DFT results

clean ruthenium (0001) surface, reaction RuO4 → RuO4* (between the inhibitors) at a full inhibitor layer of ethanethiol (bound by EtSH → C2H5S* + ½ H2; 6.3 per nm²), 1.57 nm² supercell, gas pressure 10 Pa by transition-state theory on optB88-vdW//r2SCAN+rVV10 (remark: not checked against measurements; each molecule is taken to wait as the bound ion; from a constrained structure, not a true saddle; the adsorbed precursor is ionized, so this holds only at about one per cell; the inhibitors move aside, over an unknown barrier; the top may be a constrained point on the way into the layer; with estimated vibrations) → base-10 logarithm of the per-site net rate in s⁻¹ at 150 °C, assuming no competing reactions 2.2, base-10 logarithm of the per-site net rate in s⁻¹ at 250 °C, assuming no competing reactions 2.9, base-10 logarithm of the per-site net rate in s⁻¹ at 350 °C, assuming no competing reactions 2.5
amorphous SiO2 with 4.1 OH per nm², reaction O-[C3H9Si]* + CoCp2 → O-Co(C5H5)* + [C3H9Si]C5H5 (CoCp2 = bis(cyclopentadienyl)cobalt) at a full inhibitor layer of (dimethylamino)trimethylsilane (bound by SiMe3(NMe2) + H* → SiC3H9* + C2H7N; 2.8 per nm²), 1.45 nm² cell, gas at 10 Pa by transition-state theory on rev-vdW-DF2//r2SCAN+rVV10 (remark: not checked against measurements; from a constrained structure, not a true saddle; one patch of a glass that a learned potential made; the final products' energy is unknown; the slab has a lower form; with estimated vibrations) → base-10 logarithm of the per-site net rate in s⁻¹ at 150 °C, assuming no competing reactions -38.3, base-10 logarithm of the per-site net rate in s⁻¹ at 250 °C, assuming no competing reactions -31.2, base-10 logarithm of the per-site net rate in s⁻¹ at 350 °C, assuming no competing reactions -26.3
amorphous Si₃N₄ with 4.3 NH₂ and 4.3 NH per 100 Å² of surface, reaction [C2H3O2]* + HfI4 → I* + [C2H3O2]HfI3 at a full inhibitor layer of acetic acid (bound by AcOH + NH2* → C2H3O2* + NH3; 4.3 per nm²), 1.16 nm² supercell, gas pressure 10 Pa by transition-state theory on r2SCAN+rVV10 (remark: not checked against measurements; its edge-sharing tetrahedra may be unusually reactive; one patch of a glass that a learned potential made; the slab has a lower form; with estimated vibrations) → base-10 logarithm of the per-site net rate in s⁻¹ at 150 °C, assuming no competing reactions -21.9, base-10 logarithm of the per-site net rate in s⁻¹ at 250 °C, assuming no competing reactions -16.7, base-10 logarithm of the per-site net rate in s⁻¹ at 350 °C, assuming no competing reactions -14.3
noncrystalline Al₂O₃ having OH at an areal density of 7.2 per nm², plus the surface species produced by O-H* + Ru(PhEt)(Et-chd) → O-Ru(PhEt)(Et-chd·H)*, reaction Ru(PhEt)(Et-chd·H)* + H2 → Ru(Et-chd·H)(H2)* + PhEt (with further changes of bonds), 1.11 nm² supercell, gas pressure 10 Pa by transition-state theory on rev-vdW-DF2//r2SCAN+rVV10 (remark: not checked against measurements; a higher saddle may lie on the way; a lower path may exist; one patch of a glass that a learned potential made; other bonds change too; the slab has a lower form) → base-10 logarithm of the per-site net rate in s⁻¹ at 150 °C, assuming no competing reactions -0.4, base-10 logarithm of the per-site net rate in s⁻¹ at 250 °C, assuming no competing reactions 0.4, base-10 logarithm of the per-site net rate in s⁻¹ at 350 °C, assuming no competing reactions 0.9, base-10 logarithm of the per-site net rate in s⁻¹ at 450 °C, assuming no competing reactions 1.4
bare W(110), reaction WCl5 → WCl4* + Cl* at a full inhibitor layer of (dimethylamino)trimethylsilane (bound by SiMe3(NMe2) → SiC5H14N* + ½ H2; 2.0 per nm²), less one molecule per cell,, 1.48 nm² cell, gas at 10 Pa by transition-state theory on optB88-vdW//r2SCAN+rVV10 (remark: not checked against measurements; from a constrained structure, not a true saddle; other bonds change too; the product can fall back, so it assumes a further step that takes 1 s; with estimated vibrations) → base-10 logarithm of the per-site net rate in s⁻¹ at 250 °C, assuming no competing reactions 4.0, base-10 logarithm of the per-site net rate in s⁻¹ at 400 °C, assuming no competing reactions 3.4, base-10 logarithm of the per-site net rate in s⁻¹ at 550 °C, assuming no competing reactions 2.9